Simulation summary

We ran SevenNet-0 (machine-learned potential) on LiCa2AgP2 [P-6m2] (remark: without LO-TO splitting) and found that its top zone-centre optical mode is 424 1/cm.
We ran SevenNet-0 (machine-learned potential) on Pd<sub>4</sub>NiAuIn<sub>6</sub> [No. 139] (remark: without LO-TO splitting) and found that its top zone-centre optical mode is 152 1/cm.
When Cd3Mg2Se4Te [R3m] is calculated with PET-OMAD-S+D3(BJ) (machine-learned potential) (remark: without LO-TO splitting), the top zone-centre optical mode is 298 1/cm.
We ran GGA-PBEsol on potassium zirconium fluoride (K<sub>2</sub>ZrF<sub>6</sub>) [No. 189] (remark: without LO-TO splitting) and found that its top zone-centre optical mode is 483 1/cm.